According to MS0, CdHg$_{6}$Te$_{7}$ (Cm, monoclinic) has a computed gap between the highest occupied and lowest unoccupied levels of 0.000 eV.

At the DFT (PBEsol) level, As incorporated on the O sublattice (3-fold site) in ScIn$_{2}$AlO$_{6}$ (C2/m, monoclinic) (1 in 24) shows a computed gap between the highest occupied and lowest unoccupied levels of 0.267 eV.

According to optB86b-vdW, In incorporated on the Mg sublattice in MgSnSb$_{2}$ (I$\bar{4}$2d, tetragonal) (1 in 10) has a computed gap between the highest occupied and lowest unoccupied levels of 0.000 eV.

According to HSE06 hybrid DFT, Li incorporated on the vanadium sublattice in tetragonal lanthanum vanadate (I4$_{1}$/amd, tetragonal) (1 in 6) has a computed gap between the highest occupied and lowest unoccupied levels of 2.338 eV, a total magnetic moment per cell of 4 μ_B and a maximum spin magnetic moment on a single atom of 0.733 μ_B.

At the LDA (VWN) level, Mo incorporated on the Sc sublattice in B1 scandium nitride (1 in 16) shows a computed gap between the highest occupied and lowest unoccupied levels of 0.000 eV.

At the M06-2X level, C incorporated on the N sublattice (next to 2 Ga and 2 In) in In$_{3}$Ga$_{2}$AlN$_{6}$ (P2, monoclinic) (1 in 12) shows a computed gap between the highest occupied and lowest unoccupied levels of 0.000 eV.

At the TPSSh level, a neutral W-on-Se antisite in W3MoS6Se2 (P-6m2) (36-atom cell) (remark: doubtful: the run may have ended in a false, metastable or unconverged electronic or spin state) shows a computed gap between the highest occupied and lowest unoccupied levels of 0.000 eV, a total magnetic moment per cell of 0.500 μ_B and a maximum spin magnetic moment on a single atom of 0.171 μ_B.

At the HSE06 hybrid DFT level, a neutral missing Pd atom in YPdAs (P31m, trigonal) (27-atom cell) shows a computed gap between the highest occupied and lowest unoccupied levels of 0.049 eV.